First-principles data

crystal, space group, method, ΔE_f [eV atom⁻¹]
ordered SnSe1.75S0.25, R3m, r²SCAN, -0.43
GeSc2Se4, R3m, rVV10, -1.23